H1 K1 O1 in R3m / r²SCAN+rVV10 / crystallographic density Dx: 2.18 g/cm³ / decomposition energy (negative if stable): 56 meV per atom / cohesive energy (E_coh): 3.46 eV atom⁻¹; vs measured: H1 K1 O1 (P21/m): density = 2.06 g/cm³ (298 K), cohesive energy = 980.82 kJ/mol (enthalpy of atomisation at 298.15 K)
FePdOCl3 in P21/m, transition: Néel / r²SCAN+U+rVV10 fit to orders, mean field / Néel temperature in the mean-field approximation from a fit to the energies of magnetic configurations: 423 K
Au2 La1 Sn1 in Fm3̄m / DFT-r2SCAN / crystallographic density Dx: 11.48 g/cm³ / decomposition energy (negative if stable): 42 meV per atom / cohesive energy (E_coh): 4.25 eV atom⁻¹ / total DOS at the Fermi energy: 0.38 per eV per atom
β-CsBiS₂ / r²SCAN+rVV10 / ΔHf: -0.88 eV atom⁻¹
P2 Pb1 Se6 Sr1 in Pc / r²SCAN+rVV10 / calculated band-gap energy: 2.22 eV
NbO2I in Pnma / r²SCAN+rVV10 / bulk modulus B0: 46 GPa
Cr1 Mn1 Ni1 O4 in C2/c / r²SCAN+U / volume: 10.5 Å^3/atom
HgInF5 in Pmmm / DFT-HSE06 / volume: 17.2 Å^3/atom
CH₂P₂Cl₄ in C2 / r²SCAN+D4 / net spin moment: 0.00 Bohr magnetons per atom
ZnGe2I6 in Pm / r²SCAN+D4 / volume: 36.5 Å^3/atom
Cr3 Mo1 O8 in Immm / PBE+U / net spin moment: 0.67 Bohr magnetons per atom
Ga1 Ni6 Sn1 in P6̄m2 / r²SCAN+rVV10 (remark: the magnetic order is undecided) / site magnetic moment (max.): 0.09 Bohr magnetons / magnetization: 0.05 T / spin polarization ratio at the Fermi energy (absolute value): 54 % / energy gain of the FM state over the most stable alternative spin configuration: 0.4 meV per magnetic atom
B2 La1 Li1 O5 in C222₁ / PBEsol, quasi-harmonic to first order / average linear thermal expansion coefficient at 300 K (PBEsol): 13.2 ppm/°C / linear thermal expansivity α averaged from 300 K to 1000 K using the PBEsol functional: 15.1 ppm/°C / Grüneisen γ (PBEsol, 300 K): 1.26
W2Re3B2 in C2/c / DFT-r2SCAN / net spin moment: 0.00 Bohr magnetons per atom
F2 Li1 O2 P1 in Pnma / PBE0 / net spin moment: 0.00 Bohr magnetons per atom
NaCaCrF6 in P-31c / r²SCAN+U / crystallographic density Dx: 3.17 g/cm³ / decomposition energy (negative if stable): 2 meV per atom
Ag1 Co1 F3 in Cmmm / r²SCAN+U / calculated band-gap energy: 1.85 eV
KPb2FeO6 in Pm / r²SCAN+U / volume: 17.8 Å^3/atom
Co4 Mn2 Nb1 Si1 in P4/mmm / DFT-r2SCAN / net spin moment: 1.37 Bohr magnetons per atom
GdPdN in P4/nmm / DFT-PBE / ΔHf: -0.94 eV atom⁻¹
Pr2NiSiO6 in R-3 / DFT-r2SCAN (remark: 4f moments left out) / net spin moment: 0.00 Bohr magnetons per atom
Co2 S3 in C2/m / DFT-r2SCAN / crystallographic density Dx: 4.67 g/cm³ / decomposition energy (negative if stable): 138 meV per atom / cohesive energy (E_coh): 4.04 eV atom⁻¹ / total DOS at the Fermi energy: 0.31 per eV per atom; vs measured: Co2 S3 (Fd-3m): density = 4.897 g/cm³
Bi1 Li3 Se3 in P6₃ / DFT-PBE / bulk modulus B0: 15 GPa
Lu2 O8 W1 Zr1 in I4̄2m / DFT-r2SCAN / crystallographic density Dx: 8.79 g/cm³ / decomposition energy (negative if stable): 62 meV per atom / cohesive energy (E_coh): 7.09 eV atom⁻¹
Re3 Ru1 Si1 V3 in R3̄m, spin-unpolarized / DFT-r2SCAN / bulk modulus B0: 298 GPa
AgHgF4 in I4/mcm / DFT-r2SCAN / site magnetic moment (max.): 0.57 Bohr magnetons / magnetization: 0.00 T / energy gain of the FM state over the most stable alternative spin configuration: -4 meV per magnetic atom
CsSn2Br5 in I4/mcm / r²SCAN+rVV10 / crystallographic density Dx: 4.73 g/cm³ / decomposition energy (negative if stable): -21 meV per atom / cohesive energy (E_coh): 3.07 eV atom⁻¹
LaScAs in I4/mmm / r²SCAN+rVV10 / ΔHf: -1.19 eV atom⁻¹
Ba1 Mn2 O3 in Immm / r²SCAN+rVV10 / net spin moment: 0.00 Bohr magnetons per atom
ScTiGe in I4/mmm, no spin / DFT-r2SCAN / volume: 18.5 Å^3/atom
Cu1 Ni1 Zn2 in Fm3̄m / DFT-r2SCAN / modulus of rigidity (G): 40 GPa / tensile modulus: 110 GPa
Co3 F8 in C2/m, start: HSE06 / spin-polarised G₀W₀@HSE06 (with PBE+U's spin-orbit coupling added) / fundamental gap from one-shot GW on top of HSE06 including spin–orbit effects: 3.79 eV / exchange splitting of the conduction band minimum from G0W0 on top of HSE06 including spin-orbit coupling: 3.46 eV / HSE06+G0W0+SOC energy of the lowest empty d level relative to the conduction band minimum: 0.00 eV